## NbTaAsP [No. 44]
PW91 results
remark: doubtful: it includes the strain energy of another functional's geometry
formation enthalpy: -0.81 eV/atom

## ZrSiGeO6 [No. 3]
r²SCAN results
remark: doubtful: it includes the strain energy of another functional's geometry
formation enthalpy: -2.72 eV/atom

## cubic cadmium sulfide [No. 216], substitutional nitrogen impurity at the sulfur site, 1 in every 16 substituted
GGA-PBEsol results
a-axis lattice constant: 5.780 Å
average distance from the dopant site to its 4 nearest neighbors: 2.165 Å
change in average atomic volume: -2.922 %

## Hf2In2O7(010) [No. 12], 13.5 Å thick
GGA-PBEsol results
γ_surf: 0.91 J m-2

## Ti2SiGeO8 [No. 71]
GGA-PBEsol results
hole eff. mass (directional harmonic avg.): 1.704 mₑ
polycrystalline shear modulus in the Voigt-Reuss-Hill approximation: 132.8 GPa
isotropic Young's modulus in the Voigt–Reuss–Hill (VRH) scheme: 336.5 GPa
max. Γ phonon freq. (computed cell): 824.4 cm^-1
energy relative to the composition-weighted average of TiGeO4 and TiSiO4 in their Cmmm forms: 2.520 meV atom⁻¹
Voigt-Reuss-Hill Poisson ratio ν_VRH: 0.266

## ScBiSeTe2, neutral missing tellurium atom (next to 1 Bi and 2 Sc) in a sheet, 20-atom simulation cell, with respect to the elemental phases
GGA-PBE results
remark: doubtful: it includes the strain energy of another functional's geometry
formation energy E_f: 1.98 eV

## ordered Hf0.5Zr0.5O2(100) [No. 65], 10.4 Å thick
rev-vdW-DF2 results
γ_surf: 1.44 J m-2

## SnGe4Si(11-20) [No. 156], hydrogen-terminated film, 8.3 Å thick
rev-vdW-DF2 results
IP: 4.68 eV